Calculations on Ni substituting for Fe in FeGe2 in I4/mcm (1 in 8) with PBEsol+DMFT yield a maximum dynamically screened moment of a d shell in the paramagnetic state of 1.191 μB and a maximum equal-time d-shell moment of 1.982 μB.
Calculations on Sc5Se4 in I4/m with DFT-HSE06 yield a density of states N(E) averaged over approximately E_F ± 0.4 eV of 0.650 states/eV per atom.
Calculations on ordered CdS0.8Te0.2 in I-4m2 with DFT-HSE06 yield a lattice constant a of 4.270 Å, a c of 29.90 Å, a density of 4.982 g cm⁻³, an average nearest-neighbor distance ⟨d_NN⟩ of 2.586 Å and a shortest nearest-neighbor distance of 2.561 Å.
With HSEsol, we obtain for GdSI in Pmmn a hole eff. mass (directional harmonic avg.) of 0.848 m_0 and a highest spin moment of any atom of 7.018 μB.
With DFT-HSE06, we obtain for a (001)-oriented surface of Ir5Rh4 in Immm (17.1 Å thick layer) a work function of 5.59 eV.
Calculations on a (100)-oriented surface of layered perovskite potassium tetrafluorozincate (10.2 Å thick layer) with HISS yield a valence band maximum below the vacuum level of 7.96 eV.
With DFT-HSE06, we obtain for the (010) surface of RuInO4 in P2/c (11.4 Å film) (remark: not the ground state; doubtful: two programs disagree under PBEsol) a highest spin moment of any atom of 1.698 μB.
With SCAN+rVV10, we obtain for the (110) surface of TiMo3 in Fm-3m (4.4 Å film) a work function of 4.59 eV.
Calculations on a substitutional Te impurity at the Se site (TeSe) (site 3 of 5) in ordered Cd0.6Hg0.4Se in Cm (substituted fraction x = 1/15) with r²SCAN+D3(BJ)-ATM yield a theoretical widest DOS gap near the Fermi level E_F of 0.329 eV and a theoretical electronic gap between occupied and empty levels of 0.329 eV.
Calculations on a neutral native Sn interstitial (Sn(i)) in Sn3Ge5Se3Te5 in Pm (32-atom supercell, referenced to the pure elements) with DFT-PBEsol (remark: doubtful) yield an E_form of 1.07 eV.
With r²SCAN+D3(BJ), we obtain for a substitutional Si impurity at the N site (SiN) (next to 3 In and 3 Sc) in ordered Sc0.5In0.5N in C2/c (substituted fraction x = 1/16) a ΔE_sub of 6.24 eV.
With HLE16, we obtain for a substitutional Cl impurity at the F site (ClF) (next to 1 Mg and 2 Mn) in MgMnF4 in P2_1/c (substituted fraction x = 1/24) a net spin magnetisation per cell of 0.000 μB and a highest spin moment of any atom of 4.742 μB.
Calculations on a neutral As vacancy (VAs) (next to 1 B) in AlB6P5As2 in Cm (42-atom simulation cell) with r²SCAN-L (remark: doubtful: the average over energy may be far from the value at the Fermi level itself, and can even change the other way) yield a density of states N(E) averaged over approximately E_F ± 0.4 eV of 0.073 states/eV per atom.
With DFT-r2SCAN, we obtain for a film, in (10-10) orientation, of Ti6SnSb2 (thickness t ≈ 12 Å (ordered-cell indices), Hf substitution at the outermost Ti sites) (remark: doubtful: the cells may be in different spin or electronic states, so their differences needn't come from the stated change) a density of states N(E) averaged over approximately E_F ± 0.2 eV of 0.657 states/eV per atom.
With HLE16, we obtain for KCd4P3 in R-3m a theoretical widest DOS gap near the Fermi level E_F of 0.881 eV and a theoretical electronic gap between occupied and empty levels of 0.881 eV.
Calculations on a neutral H interstitial (H(i)) in Chevrel-phase KMo6S8 (30-atom simulation cell) with r²SCAN+D3(BJ) yield a density of states N(E) averaged over approximately E_F ± 0.4 eV of 0.544 states/eV per atom.